Calculations on alpha-Sr2VO4 with PBEsol+DMFT yield a largest lasting moment of a d shell in the paramagnet of 0.695 μB and a largest instantaneous moment of a d shell of 1.578 μB.

Calculations on Pb replacing Ta (next to 13 Mn and 3 Ta) in TaMn3 (P3m1, trigonal) (1 out of 9) with PBEsol+DMFT (remark: not the ground state) yield a largest lasting moment of a d shell in the paramagnet of 2.664 μB and a largest instantaneous moment of a d shell of 3.107 μB.

Calculations on a (110) film of Cs2TlMnCl6 (about 8 Å thick (on the ordered crystal's own axes), with Br for the outermost Cl) with PBEsol+DMFT yield a largest lasting moment of a d shell in the paramagnet of 4.115 μB and a largest instantaneous moment of a d shell of 4.210 μB.

With PBEsol+DMFT, we obtain for MoPd5Cu2 (Fmmm) a largest lasting moment of a d shell in the paramagnet of 0.822 μB, a largest instantaneous moment of a d shell of 2.010 μB and a mass enhancement of the quasiparticles of 1.386.